First-principles data

r2SCAN+rVV10 and r2SCAN predicts that Ba2AuN (R-3m) has a strongest infrared line of 168 cm-1, a strongest infrared line's intensity of 2972 km/mol, a total infrared intensity of 3945 km/mol and a highest polar longitudinal frequency of 395 cm-1.

r2SCAN+rVV10 gives HfP2S6 (R3, #146) (temperature: 600 K) a lattice thermal conductivity (a) of 3.5 W/(m K), a lattice thermal conductivity (b) of 3.5 W/(m K) and a lattice thermal conductivity (c) of 0.77 W/(m K).